With HSE06, we obtain for the CuSn2GaO4 (100) surface in No. 12 (11.3 Å thin film) a surface formation energy of 0.16 J m⁻².
Calculations on CaMg5Y4 in P4/mmm with r2SCAN yield an a of 3.835 Å, a lattice parameter c of 19.31 Å, a ρ_calc of 3.024 g cm⁻³, a mean distance to the closest neighbouring atom of 3.316 Å and a shortest interatomic distance of 3.298 Å.
With r²SCAN+SOC, we obtain for a substitutional Ta impurity at the Zr site (Ta_Zr) (site 1 of 2) in Zr4SnS8 in No. 166 (on 1 of 8 sublattice sites) an energy of substitution of 2.42 eV.
Calculations on a (100)-oriented film of LaIr2Al2 (about 8 Å thick, orientation given in the ordered crystal's axes, with cadmium in place of the outermost aluminum) with HISS yield a workfunction of 3.95 eV.
Calculations on a (0001)-oriented film of Pt2Au (around 14 Å thick, {111} surface in the parent cubic setting) with PBEsol yield a calculated electronic band gap of 0.00 eV.
With PBEsol, we obtain for a substitutional vanadium impurity at the Hf site in GeHfO3 in No. 160 (on 1 of 9 sublattice sites) a net μ_spin per cell of 1 Bohr magnetons and a maximum spin magnetic moment on a single atom of 0.783 Bohr magnetons.
Calculations on the Sc3RuAl3Sn2 (10-10) surface in No. 189 (18.0 Å thin film) with HSE06 yield a density of electronic states g(E) within roughly 0.2 eV on either side of the Fermi level of 0.212 states/eV per atom.
With HSE06, we obtain for Sr substituting for Ca (site 3 of 3) in Ca3Gd4O9 in R3 (1 in 6) a calculated max. energy gap near E_F of 4.962 eV, a calculated highest occupied to lowest unoccupied eigenvalue gap of 4.962 eV, a net μ_spin per cell of 56 Bohr magnetons and a maximum spin magnetic moment on a single atom of 6.918 Bohr magnetons.